| Compound | Symmetry | Functional | Mixing energy relative to Cu2ZnSnS4 and Cu2ZnSnSe4 in the I-4 structure [meV per atom] |
|---|---|---|---|
| triclinic Cu2S2Se2SnZn | P1 | DFT-PBEsol | 2.422 |
| triclinic Cu2SSe3SnZn | P1 | PET-OMAD-S+D3(BJ) (machine-learned potential) | 1.018 |